Task: estimate the ωB97X-D3(BJ) result for gaseous TiH3 (name: titanium trihydride).
Answer: harmonic vibrational frequency of mode 1 of 6 (ascending order) 128 1/cm, harmonic vibrational frequency of mode 2 of 6 (ascending order) 646 1/cm, harmonic vibrational frequency of mode 3 of 6 (ascending order) 646 1/cm, harmonic vibrational frequency of mode 4 of 6 (ascending order) 1687 1/cm, harmonic vibrational frequency of mode 5 of 6 (ascending order) 1687 1/cm and harmonic vibrational frequency of mode 6 of 6 (ascending order) 1736 1/cm

Q: What does RPBE//r2SCAN+rVV10 give for the reaction RuCp2 → Ru(C5H5)* + C5H5* (RuCp2 = bis(cyclopentadienyl)ruthenium) on clean (110) surface of NiAl (supercell area of 0.92 nm²) (remark: r2SCAN+rVV10 missed its lab check on barriers; a higher saddle may lie on the way; a lower path may exist; other bonds change too; the saddle covers only part of the step)?
A: The activation energy E$_a$ referenced to the adsorbed state is 2.36 eV and the E$_{TS}$ relative to the separated reactants is 2.59 eV.

Task: estimate the HSE06 on r2SCAN geometries result for an O atom (bonded to 3 In and 1 Ga; 2.63 Å from the defect) at an O vacancy holding one H (charge -1; as H on metal; the missing O was bonded to 1 In, 1 Ga and 1 Zn; nearest metals In at 1.8 Å, Zn at 1.9 Å, Ga at 2.1 Å, In at 2.7 Å and In at 3.5 Å) in amorphous InGaZnO4 (remark: such values missed their lab check; a learned potential made the glass; it may ionize in a larger cell; metals trap two of the electrons, and in HSE06 such forms are almost never as stable as charge +1).
Answer: ¹⁷O quadrupolar coupling constant C_Q 3.11 MHz

Q: What does DD-r2SCAN give for the Pb$_\text{Si}$ defect in α-quartz silicon(IV) oxide (lowest-energy configuration for each charge state) (remark: not checked against measurements)?
A: The trace of the relaxation volume tensor for q = -1, E$_F$ at the VBM is 29.3 Å^3 and the relaxation volume at charge -1, Fermi level at the bottom of the conduction band is 8.7 Å^3.

Q: What does PBE0-D3(BJ)/SMD//B3LYP-D4 give for the aqueous cleavage of the Si-Si bond of SiH3-SiH3 (a cluster model of silicon) by HF with H3O⁺ (3 additional explicit water molecules, 1 M preassociated etchant, direct pathway without adduct formation) (remark: this method missed its lab check)?
A: The Gibbs free energy of the reactant complex relative to the separated reactants at 25 °C is 28.8 kJ mol⁻¹, the Gibbs free energy of the transition state (Si–F formation, Si–Si cleavage and 3 H transfers) relative to the separated reactants at 25 °C is 135.4 kJ mol⁻¹ and the G$_{rel}$ of the product complex (25 °C, reference: infinitely separated reactants) is -31.2 kJ mol⁻¹.

Q: What does rev-vdW-DF2 give for the reaction CHC* → CH* + C* on Mo(110)?
A: The d$_{TS}$(C–C) of the breaking bond is 2.05 Å, the ν‡ (magnitude of the imaginary frequency, fixed slab) is 426 1/cm, the net adsorbate charge at the transition state from Bader analysis is -1.65 e and the E$_{ZPE}$(TS) − E$_{ZPE}$(IS) is -0.07 eV.

Q: What does HISS give for the C$_\text{O}$ defect in monoclinic hafnium(IV) oxide [P2$_1$/c] (O sublattice position coordinated by 4 Hf atoms, mean separation 2.20 Å, total spin magnetization 0 μB (charge state 0), 1 μB (charge state -1)) (remark: one charge is never the lowest (negative U); this method missed its lab check)?
A: The (0/-1) defect level above the top of the valence band is 3.40 eV and the (0/-1) defect level below the bottom of the conduction band is 3.18 eV.

Task: estimate the scalar-relativistic r2SCAN result for a homonuclear pair of neutral aluminum atoms in isolation (lowest electronic state found, interaction energy divided by the bare nuclear Coulomb repulsion) (remark: not checked against measurements).
Answer: screening function at an interatomic distance of 0.35 Å 0.161, screening function at an interatomic distance of 0.4 Å 0.134, screening function at an interatomic distance of 0.45 Å 0.115, screening function at an interatomic distance of 0.5 Å 0.102, screening function at an interatomic distance of 0.6 Å 0.0718 and screening function at an interatomic distance of 0.7 Å 0.0492